Simulation summary

bare TiN(100) surface relative to an amorphous Si$_{3}$N$_{4}$ surface with NH$_{2}$ and NH densities of 4.3 and 4.3 nm⁻², initial uptake of RuO4 after the inhibitor thiophene (100 Pa; a layer with a one-molecule gap in each cell wherever it stays), precursor gas at 10 Pa by transition-state theory on rev-vdW-DF2//r2SCAN+rVV10 (no better than guessing on published processes) (remark: this method missed its lab check on sticking probabilities; first steps on ideal surfaces, not a film's selectivity; one patch of a glass that a learned potential made; the slab has a lower form; this approach missed its lab check on selectivity) → log10 of the uptake rate on TiN(100) over that on Si3N4 (150 °C) 9.5, log10 of the uptake rate on TiN(100) over that on Si3N4 (250 °C) 9.0